Calculated properties

| Formula | Space group | System | Theory | Remark | Result |
|---|---|---|---|---|---|
| a-SiO2 surface at a free OH coverage of 1.4 per nm² | - | recoil ejection of OH from the surface, OH launched as a whole along the outward normal, its O having 1 bond to surface Si and lying 0.11 Å below the outermost atom, 1.45 nm² surface cell, T = 0 K | DFT (r2SCAN) | not checked against measurements; a learned potential made the glass | frozen-atom removal energy (to take neutral OH far away with every atom frozen) 5.85 eV |
| wurtzite AlN with B on 25% of the cation sites, with the dopants filling adjacent basal planes in turn | - | stress-free, Al36B12N48 cell, uniform polarization reversal through the layered hexagonal structure | HSE06 on r2SCAN+rVV10 geometries | - | theoretical band gap (at the transition state) 4.2 eV |
| CH3C(CH2)CH3 on the (10-15) surface of ruthenium | - | - | rev-vdW-DF2 | - | zero-point energy change on adsorption -0.02 eV; net Bader charge on the adsorbate -0.22 e; work function change on adsorption (one adsorbate per 1.35 nm²) -0.44 eV; highest harmonic wavenumber of the adsorbate 3054 cm-1 |
| the reaction SiF2I* → SiF2* + I* on Si-terminated TaSi2(10-12) | - | - | harmonic transition-state theory on optB88-vdW//rev-vdW-DF2 | the same calculation in rev-vdW-DF2 missed its lab check on barriers; the surface itself rearranges | log10 of the backward rate constant in s⁻¹ (300 °C, per site at unit coverages) 9.0 |
| rutile SnO2 | P42/mnm | substitutional Zr impurity at the Sn site, charge state 0, defect concentration 1×10²⁰ cm⁻³, orientational average | HSE06 (partly with r2SCAN force constants) + T-matrix and Boltzmann transport | the same calculation in r2SCAN missed its lab check | lattice thermal conductivity at 300 K (with only the defect's mass change) 46.5 W/(m K); lattice thermal conductivity at 300 K (with only the defect's force-constant change) 43.5 W/(m K) |
| polar o-HfO2 co-doped on the cation sublattice with Al (3.12%) and Ta (3.12%) | - | 0 GPa, one Hf30AlTaO64 quasirandom supercell, spatially uniform +P to −P switching, tetragonal pathway | DFT-LDA | not checked against measurements; the tetragonal structure is distorted | switching barrier 68.9 meV per formula unit; energy of the reversed state relative to the start, with the dopants left in place -0.2 meV per formula unit; spontaneous polarization (half the charge switched along c) 55.1 μC/cm² |
| zinc-blende SiGe | - | Cu interstitial defect, an ordered alloy, charge 0, spin 1/2, about Td symmetry, nucleus: Si with 4 Ge at 2.40 Å, 4.61 Å from the atom with the most spin, mean of 12 alike | DD-PBE0 on HSE06 geometries | probably depends on the cell's size; the isotropic part lacks core polarization | isotropic ²⁹Si hyperfine coupling a -2.66 MHz; axial ²⁹Si hyperfine coupling b (A∥ = a + 2b) -1.05 MHz |
| amorphous indium gallium oxide with an atomic In:Ga ratio of 3:1 | - | O atom (bonded to 4 In; 3.76 Å from the defect) at interstitial H (charge -1; as H on metal; nearest metals In at 1.7 Å, Ga at 2.3 Å, In at 3.0 Å, Ga at 3.2 Å and Ga at 3.2 Å) | LAK on r2SCAN geometries | such values missed their lab check; a learned potential made the glass; the structure isn't a minimum in HSE06; usually not the lowest form at this charge; includes a lasting rearrangement of the glass | quadrupole coupling C_Q of ¹⁷O -1.50 MHz |